According to PBEsol, neutral Al(P) (next to 4 Al) in GaAl3P2As2 in P3m1 (32-atom supercell, elemental reference states) (remark: doubtful) has a formation energy E_f of 3.85 eV.
According to PBEsol, Rb2LiCrBr6 in P-3m1 has a G_Hill of 4.61 GPa, a Young's modulus (Voigt–Reuss–Hill average) of 12.27 GPa, an elastic constant C11 of 28.69 GPa, an elastic constant C12 of 9.04 GPa, an elastic constant C13 of 2.05 GPa and an elastic constant C33 of 26.89 GPa.
According to r2SCAN, the Y3AuZn2 (10-10) surface in P-3m1 (13.0 Å thin film) has a surface energy σ of 1.25 J/m^2.
According to HSE06, Ag9Ga2Sn16 in I4mm (middle dopant pair) has an electronic DOS in a window of about ±0.4 eV centered on the Fermi energy of 0.348 states/eV per atom.
At the PBEsol level, neutral Mg(Al) in MgLa2Al in P4/mmm (32-atom supercell) shows an electronic DOS in a window of about ±0.4 eV centered on the Fermi energy of 0.850 states/eV per atom.
According to HSE06, AlGa3P2As2 in P-1 has a calculated band gap of 1.07 eV.
At the r2SCAN level, Zn substituting for Mg (next to 3 Mg, 1 Pd and 3 Rh) in Mg6Rh2Pd in P-3m1 (1 in 24) shows an electronic DOS in a window of about ±0.4 eV centered on the Fermi energy of 0.315 states/eV per atom.
At the MS-PBEl level, a two-dimensional crystal of In3Ga3S2Te4 in Cm (thickness 1 layer) shows a conduction band minimum below the vacuum level of 3.84 eV.
According to r2SCAN, Sr(La) in La2FeZnO6 in R-3 (1-in-8 replacement) (remark: doubtful: the cells may differ in a second way, such as a distortion that only some of them made, so their differences needn't come from the stated change) has a substitutional energy of 2.16 eV.
According to HISS, a neutral S vacancy in ZrAsS in C2/m (30-atom cell) has an electronic DOS in a window of about ±0.4 eV centered on the Fermi energy of 0.149 states/eV per atom.
According to HSE06, the (001) surface of CoSe2 in Fd-3m (9.6 Å film) has a calculated band gap of 0.00 eV. When bulk CoSe2 (pyrite, Pa-3) is measured, the band gap is 0 eV (a metal, no gap).
At the optB88-vdW level, VRh6Ga in P4/mmm shows an electronic DOS in a window of about ±0.4 eV centered on the Fermi energy of 0.888 states/eV per atom.
At the PBEsol level, YbRu2Si2 in I4/mmm (remark: doubtful: the average over energy may be far from the value at the Fermi level itself, and can even change the other way) shows an electronic DOS in a window of about ±0.4 eV centered on the Fermi energy of 3.154 states/eV per atom.
At the HSE12 level, a two-dimensional crystal of Hf2Zr2S7Se in Cm (N = 2 layers) (remark: doubtful: the k-mesh, or the interpolation on it, may be too coarse) shows a calculated lowest direct band-gap energy E_dir of 2.061 eV.
At the vdW-DF3-opt2 level, SnSeTe in Pnma (remark: doubtful: it includes the strain energy of another functional's geometry) shows a formation energy from the elements of -0.21 eV per atom.
At the BEEF-vdW level, Si(C) (next to 6 Hf) in Hf2Ta4C5 in C2/m (1-in-15 replacement) (remark: doubtful: it includes the strain energy of another functional's geometry) shows a substitutional energy of 1.56 eV.